First-principles data

At the DFT-PBEsol level, Ca2 Cr3 Ni3 P6 Sr1 (F222) shows a formation energy from the elements of -0.81 eV per atom.

At the MACE-MPA-0 (machine-learned potential) level, Pd2NiAu (P4/mmm) shows a formation energy from the elements of -0.02 eV per atom.

According to DFT-HSE06, intermetallic BaPd3Ga4 (P4/mmm) has a formation energy from the elements of -0.67 eV per atom.

According to DFT-HSE06, Zr3Pd2Al (P4/mmm) (remark: doubtful: it includes the strain energy of another functional's geometry) has a formation energy from the elements of -0.60 eV per atom.